Calculated properties

Crystal; Case; Method; Remark; Result
4H-SiC (space group P6₃mc) in which P replaces 2.78% of the C atoms (1.3×10²¹ cm⁻³); neutral impurity under periodic boundary conditions, hexagonal-layer site surrounded by 4 Si, site-symmetry group 3m, cell held at the undoped r2SCAN lattice, without spin-orbit coupling; HSE06 on r2SCAN geometries; "not checked against measurements; another form is close in energy, and other methods may prefer it"; electron–dopant scattering potential (rms matrix element × cell volume) for states 0.79 Å⁻¹ apart and 0.40 eV from the band edge 44 eV Å³
crystalline InGaZnO4 (R3m) at a substitutional Sn doping level of 1.4×10²¹/cm³ (In-site fraction 11.1%); crystal with separate Ga and Zn layers, neutral dopants in a periodic supercell, undoped r2SCAN lattice parameters, without SOC; DFT (r2SCAN); not checked against measurements; electron–dopant scattering potential (rms matrix element × cell volume) for states 0.73 Å⁻¹ apart and 1.51 eV from the band edge 28 eV Å³
crystalline InGaZnO4 (R3m) at a substitutional Si doping level of 3.1×10²¹/cm³ (Ga-site fraction 25%); crystal with separate Ga and Zn layers, neutral dopants in a periodic supercell, undoped r2SCAN lattice parameters, without SOC; HSE06 on r2SCAN geometries; not checked against measurements; electron–dopant scattering potential (rms matrix element × cell volume) for states 1.12 Å⁻¹ apart and 2.69 eV from the band edge 45 eV Å³
substitutional Ge_(1−x)Te_x (Fd-3m, x = 3.12%, [Te] = 1.4×10²¹ cm⁻³); periodic dopants in charge state q = 0, undoped lattice parameters from r2SCAN, w/o SOC, CB edge taken as Ec(L); HSE06 on r2SCAN geometries; not checked against measurements; electron–dopant scattering potential (rms matrix element × cell volume) for states 1.11 Å⁻¹ apart and 0.03 eV from the band edge 81 eV Å³
bulk InAs (F-43m) in which 3.12% of the arsenic sites are occupied by selenium (impurity density 5.6×10²⁰ cm⁻³); neutral dopants in a periodic supercell, lattice constants fixed at the undoped r2SCAN+rVV10 values, without SOC; HSE06 on r2SCAN geometries; not checked against measurements; electron–dopant scattering potential (rms matrix element × cell volume) for states 0.90 Å⁻¹ apart and 1.27 eV from the band edge 51 eV Å³
Cl-doped β-Ga2O3 (C2/m, 2.78% of O sites substituted, 1.6×10²¹ cm⁻³); dopants: neutral and periodic, site neighbors: 3 Ga (1 tetrahedral), lattice: undoped r2SCAN, site symmetry: m, SOC: off; LAK on r2SCAN geometries; not checked against measurements; electron–dopant scattering potential (rms matrix element × cell volume) for states 0.67 Å⁻¹ apart and 1.21 eV from the band edge 27 eV Å³
crystalline InGaZnO4 (R3m) at a substitutional Ge doping level of 1.4×10²¹/cm³ (In-site fraction 11.1%); crystal with separate Ga and Zn layers, neutral dopants in a periodic supercell, undoped r2SCAN lattice parameters, without SOC; TASK on r2SCAN geometries; not checked against measurements; electron–dopant scattering potential (rms matrix element × cell volume) for states 0.73 Å⁻¹ apart and 1.51 eV from the band edge 22 eV Å³
crystalline InGaZnO4 (R3m) at a substitutional Hf doping level of 1.4×10²¹/cm³ (Ga-site fraction 11.1%); crystal with separate Ga and Zn layers, neutral dopants in a periodic supercell, undoped r2SCAN lattice parameters, without SOC; HSE06 on r2SCAN geometries; not checked against measurements; electron–dopant scattering potential (rms matrix element × cell volume) for states 0.73 Å⁻¹ apart and 1.51 eV from the band edge 42 eV Å³
Si3Ge (space group P-4m2) in which Sn replaces 0.694% of the Si atoms (2.5×10²⁰ cm⁻³); ordered alloy, periodic array of neutral dopants, site beside 2 Si and 2 Ge, at the undoped r2SCAN lattice, site symmetry mm2, no spin-orbit coupling; DFT (r2SCAN); "not checked against measurements; another form is close in energy, and other methods may prefer it"; electron–dopant scattering potential (rms matrix element × cell volume) for states 0.38 Å⁻¹ apart and 0.18 eV from the band edge 15 eV Å³
Bi-substituted 3C-SiC (F-43m, 1.56% of the C sublattice, dopant concentration 7.6×10²⁰ cm⁻³); periodically doped with neutral impurities, r2SCAN cell parameters from before doping, excluding SOC; LAK on r2SCAN geometries; not checked against measurements; electron–dopant scattering potential (rms matrix element × cell volume) for states 1.44 Å⁻¹ apart and 0.00 eV from the band edge 230 eV Å³
bulk SiGe (F-43m) in which 3.12% of the silicon sites are occupied by antimony (impurity density 7.3×10²⁰ cm⁻³); ordered alloy, periodic dopants in charge state q = 0, undoped lattice parameters from r2SCAN, w/o SOC; TASK on r2SCAN geometries; not checked against measurements; electron–dopant scattering potential (rms matrix element × cell volume) for states 0.57 Å⁻¹ apart and 0.04 eV from the band edge 12 eV Å³
crystalline InGaZnO4 (R3m) at a substitutional Sr doping level of 3.1×10²¹/cm³ (Zn-site fraction 25%); crystal with separate Ga and Zn layers, neutral dopants in a periodic supercell, undoped r2SCAN lattice parameters, without SOC; DFT (r2SCAN); not checked against measurements; electron–dopant scattering potential (rms matrix element × cell volume) for states 1.12 Å⁻¹ apart and 2.69 eV from the band edge 41 eV Å³